HSE run on monoclinic Mo2As3 (space group C2/m, No. 12), relaxed using the r2SCAN functional, b the shortest axis and a the longest finished: ρλ (constant λ, from direction-averaged σ) = 44.1 ×10⁻¹⁶ Ω m²
LAK run on orthorhombic YPt2Si (space group Pnma, No. 62), r2SCAN-optimized geometry, lattice parameters a > b > c finished: ρ₀λ product along a (constant mean free path approximation) = 35.5 ×10⁻¹⁶ Ω m², ρ₀λ product along b (constant mean free path approximation) = 19.8 ×10⁻¹⁶ Ω m², product of bulk resistivity and electron mean free path for current along c, with constant mean free path = 20.9 ×10⁻¹⁶ Ω m², ρλ (constant λ, from direction-averaged σ) = 23.7 ×10⁻¹⁶ Ω m²
HSE run on tetragonal PtPb3Bi (space group P42/mnm, No. 136), r2SCAN-relaxed structure (remark: without dispersion, so weakly bound layers or chains may lie too far apart) finished: ρ₀λ product along a (constant mean free path approximation) = 29.6 ×10⁻¹⁶ Ω m², product of bulk resistivity and electron mean free path for current along c, with constant mean free path = 14.8 ×10⁻¹⁶ Ω m², ρλ (constant λ, from direction-averaged σ) = 22.2 ×10⁻¹⁶ Ω m²
r²SCAN run on hexagonal Mg3Ir (space group P63cm, No. 185), r2SCAN-relaxed structure finished: ρ₀λ product along a (constant mean free path approximation) = 17.6 ×10⁻¹⁶ Ω m², product of bulk resistivity and electron mean free path for current along c, with constant mean free path = 16.1 ×10⁻¹⁶ Ω m², ρλ (constant λ, from direction-averaged σ) = 17.1 ×10⁻¹⁶ Ω m²
GGA-PBEsol run on CaRh3B2 (space group P6/mmm), r2SCAN structure finished: ρ₀λ product along a (constant mean free path approximation) = 27.9 ×10⁻¹⁶ Ω m², product of bulk resistivity and electron mean free path for current along c, with constant mean free path = 16.3 ×10⁻¹⁶ Ω m², ρλ (constant λ, from direction-averaged σ) = 22.6 ×10⁻¹⁶ Ω m²
HSE run on Zr2InC MAX phase (space group P63/mmc, No. 194), r2SCAN-relaxed structure finished: ρ₀λ product along a (constant mean free path approximation) = 16.1 ×10⁻¹⁶ Ω m², product of bulk resistivity and electron mean free path for current along c, with constant mean free path = 75.4 ×10⁻¹⁶ Ω m², ρλ (constant λ, from direction-averaged σ) = 21.9 ×10⁻¹⁶ Ω m²
HSE run on tetragonal YCu4Al8 (space group I4/mmm, No. 139), r2SCAN-relaxed structure finished: ρ₀λ product along a (constant mean free path approximation) = 17.7 ×10⁻¹⁶ Ω m², product of bulk resistivity and electron mean free path for current along c, with constant mean free path = 18.2 ×10⁻¹⁶ Ω m², ρλ (constant λ, from direction-averaged σ) = 17.9 ×10⁻¹⁶ Ω m²
LAK run on cubic Lu4Ru7Ge6 (space group Im-3m, No. 229), r2SCAN-relaxed structure finished: ρ₀λ product (constant mean free path approximation) = 24.9 ×10⁻¹⁶ Ω m²